DFT (r2SCAN) gives an Ag substitutional on Zn (Ag_Zn) (site 6 of 6) in OZn [P3m1, #156] (doped with 5.56% silver) (remark: doubtful: the moment doesn't fit the electron count, so bands are partly filled on this k-mesh) a net spin moment of the cell of 0.838 μB and a largest spin moment on one atom of 0.211 μB.

hybrid DFT (HSE06) predicts that a neutral Si vacancy (8-fold site) in NbNiSi2 [P4/nmm] (32-atom cell) (remark: doubtful) has a net spin moment of the cell of 5.572 μB.

DFT (r2SCAN) gives Ag2Zn2TeO6 [C2/m] a volume of 13.9 Å³ per atom.

r2SCAN+D3(BJ) gives a (100)-oriented surface of O3VZn [Pnma, #62] (t_film = 10.2 Å) a density of states within about 0.2 eV of the Fermi level of 0.164 states/eV per atom, a spin polarisation near the Fermi level of 100 % and a largest spin moment on one atom of 1.155 μB.

SG4 gives chalcopyrite BeCN2 [I-42d] a hole mass (harmonic mean over directions) of 0.582 m_e.

HSE06+BSE predicts that a sheet of ZrS2 [R-3m] (2 layers) has a binding energy of the lowest direct exciton of 0.450 eV and an energy of the lowest bright exciton of 2.053 eV.

DFT (r2SCAN) gives a neutral Cr antisite on the Mo site (Cr_Mo) in CCrMo [P3m1, #156] (27-atom cell, μ_i = μ_i(pure element)) a formation energy of 0.37 eV.

DFT (r2SCAN) predicts that a (101)-oriented surface of O2V(R) (t_film = 11.9 Å) has a density of states within about 0.2 eV of the Fermi level of 0.318 states/eV per atom, a spin polarisation near the Fermi level of 100 % and a largest spin moment on one atom of 1.212 μB.

DFT (r2SCAN) predicts that a (010)-oriented surface of Co4Ga3Hf2 [C2/m, #12] (t_film = 8.6 Å) (remark: doubtful) has a work function of 4.27 eV.

DFT (PBEsol) predicts that a (110)-oriented surface of Fe2MnNi2Pt [P4mm, #99] (t_film = 5.6 Å) (remark: not the ground state) has a theoretical band gap of 0.00 eV.

mBEEF gives a (100)-oriented surface of ScTeZr [P4/nmm, #129] (t_film = 12.2 Å) a work function of 3.49 eV.

DFT (r2SCAN) predicts that a (100)-oriented surface of AuSi2SrZn [I-4m2, #119] (t_film = 8.5 Å) has a mean distance to the nearest neighbour of 2.602 Å, a distance between the film's outermost nuclei of 6.652 Å and a shortest distance between two atoms of 2.376 Å.